DFT results

amorphous phase of In-Ga-Zn-O with 1:3:2 cation stoichiometry, In atom (with a share of the trapped electrons; neighbours O at 2.08, 2.16, 2.24 and 2.35 Å; nearest metal Ga at 2.70 Å; 2.13 Å from the defect) at an O vacancy holding one H (charge -1; as H on metal; the missing O was bonded to 3 Ga; nearest metals Ga at 1.4 Å, In at 2.1 Å, Zn at 2.4 Å, Ga at 3.3 Å and Ga at 3.4 Å)
functional: HSE06 ΔSCF on r2SCAN geometries
remark: not checked against measurements; a learned potential made the glass; metals trap two of the electrons, and in HSE06 such forms are almost never as stable as charge +1; without the cell's charged background, about 0.2 eV higher per unit of positive charge
In 3d XPS binding energy shift vs. the mean over In atoms in the defect-free film: -0.26 eV

amorphous phase of In-Ga-Zn-O with 2:1:2 cation stoichiometry, In atom (neighbours O at 2.06, 2.08, 2.13, 2.20 and 2.28 Å; nearest metal Zn at 3.10 Å; 2.53 Å from the defect) at interstitial H (charge +1; as a hydroxyl; nearest metals In at 2.5 Å, Zn at 2.7 Å, In at 2.8 Å, Ga at 2.9 Å and In at 3.1 Å)
functional: r2SCAN ΔSCF
remark: not checked against measurements; a learned potential made the glass; without the cell's charged background, about 0.2 eV higher per unit of positive charge
In 3d XPS binding energy shift vs. the mean over In atoms in the defect-free film: 0.37 eV

amorphous In-Zn-O with In:Zn = 1:3, In atom (with a share of the trapped electrons; neighbours O at 2.12, 2.14, 2.27 and 2.38 Å; nearest metal Zn at 2.61 Å; 5.52 Å from the defect) at interstitial H (charge -1; as a hydroxyl; nearest metals In at 2.3 Å, Zn at 2.4 Å, Zn at 2.6 Å, In at 2.7 Å and Zn at 2.7 Å)
functional: LAK ΔSCF on r2SCAN geometries
remark: not checked against measurements; a learned potential made the glass; it may ionize in a larger cell; metals trap two of the electrons, and in HSE06 such forms are almost never as stable as charge +1; without the cell's charged background, about 0.2 eV higher per unit of positive charge
In 3d XPS binding energy shift vs. the mean over In atoms in the defect-free film: -0.90 eV

amorphous InGaZnO4, In atom (neighbours O at 2.06, 2.12, 2.13 and 2.19 Å; H at 1.86 Å; nearest metal In at 3.16 Å; 1.86 Å from the defect) at interstitial H (charge -1; as H on metal; nearest metals In at 1.9 Å, In at 2.2 Å, Ga at 2.6 Å, Ga at 2.6 Å and Zn at 2.8 Å)
functional: HSE06 ΔSCF on r2SCAN geometries
remark: not checked against measurements; a learned potential made the glass; usually not the lowest form at this charge; without the cell's charged background, about 0.2 eV higher per unit of positive charge
In 3d XPS binding energy shift vs. the mean over In atoms in the defect-free film: -0.28 eV

amorphous phase of In-Ga-Zn-O with 2:1:1 cation stoichiometry, In atom (neighbours O at 2.06, 2.11, 2.12 and 2.24 Å; H at 1.81 Å; nearest metal Ga at 3.04 Å; 1.81 Å from the defect) at an O vacancy holding two H (charge +2; as one H on metal and a hydroxyl; the missing O was bonded to 3 In; nearest metals In at 1.9 Å, In at 2.1 Å, In at 2.3 Å, In at 3.1 Å and Ga at 3.3 Å)
functional: LAK ΔSCF on r2SCAN geometries
remark: not checked against measurements; a learned potential made the glass; without the cell's charged background, about 0.2 eV higher per unit of positive charge
In 3d XPS binding energy shift vs. the mean over In atoms in the defect-free film: 0.33 eV

amorphous phase of In-Ga-Zn-O with 3:1:2 cation stoichiometry, In atom (with a share of the trapped electrons; neighbours O at 2.05, 2.08, 2.27, 2.33 and 2.59 Å; nearest metal In at 2.82 Å; 3.59 Å from the defect) at interstitial H (charge -1; as a hydroxyl; nearest metals Zn at 2.2 Å, In at 2.5 Å, In at 2.7 Å, Ga at 3.3 Å and Ga at 3.3 Å)
functional: LAK ΔSCF on r2SCAN geometries
remark: not checked against measurements; a learned potential made the glass; the structure isn't a minimum in HSE06; it may ionize in a larger cell; metals trap two of the electrons, and in HSE06 such forms are almost never as stable as charge +1; includes a lasting rearrangement of the glass; without the cell's charged background, about 0.2 eV higher per unit of positive charge
In 3d XPS binding energy shift vs. the mean over In atoms in the defect-free film: -0.20 eV

amorphous In-Zn-O with In:Zn = 1:1, metal atom (of those within 4 Å) whose 1s level changes most at interstitial H (charge +1)
functional: HSE06 ΔSCF on r2SCAN geometries
remark: not checked against measurements; a learned potential made the glass; without the cell's charged background, about 0.2 eV higher per unit of positive charge; most sites include a lasting rearrangement of the glass
In 3d ⟨ΔEb⟩ over 8 In sites (zero at the mean In binding energy of the film without defects): 0.15 eV
lowest In 3d chemical shift from the mean indium binding energy in the defect-free film (8 sites where the atom is indium): -0.01 eV
In 3d BE shift vs. the defect-free film's In mean (highest of 8 sites occupied by In): 0.40 eV
avg. ΔBE(In 3d) (4 sites bonded to 5 O, vs. mean In BE of the defect-free film): 0.15 eV
avg. ΔBE(In 3d) (4 sites bonded to 6 O, vs. mean In BE of the defect-free film): 0.15 eV

amorphous In-Zn-O with In:Zn = 5:1, In atom (neighbours O at 2.11, 2.21, 2.22, 2.23 and 2.30 Å; H at 1.87 Å; nearest metal Zn at 3.08 Å; 1.87 Å from the defect) at interstitial H (charge -1; as H on metal; nearest metals In at 1.9 Å, In at 1.9 Å, Zn at 2.8 Å, Zn at 2.9 Å and In at 3.1 Å)
functional: r2SCAN ΔSCF
remark: not checked against measurements; a learned potential made the glass; usually not the lowest form at this charge; includes a lasting rearrangement of the glass; without the cell's charged background, about 0.2 eV higher per unit of positive charge
In 3d XPS binding energy shift vs. the mean over In atoms in the defect-free film: 0.07 eV